Calculated properties

## tetragonal PtCs2Br4 (space group #123)
r²SCAN+SOC results
valence spin splitting: 0.00 meV
valence spin splitting coefficient α: 0.00 eV Å
conduction spin splitting: 0.00 meV
conduction spin splitting coefficient α: 0.00 eV Å